GGA-PBEsol gives CoNi2 [No. 139] ((001) biaxial strain, ε = +0.5%) (remark: without LO-TO splitting) a highest optical phonon frequency at Γ of 288 cm-1. GGA-PBEsol gives strontium zirconate [No. 148] (remark: without LO-TO splitting) a highest optical phonon frequency at Γ of 644 cm-1.